DFT results

crystal & space group & functional & calculated band gap [eV] \\
\hline
MgTeO4 & P2/c, #13 & hybrid DFT (HSE06) & 3.6 \\